Calculated properties

## VIn₃Na₃Cl₈ in R3̄m
r²SCAN+U+rVV10 results
site-resolved magnetic moment (V): 2.52 μB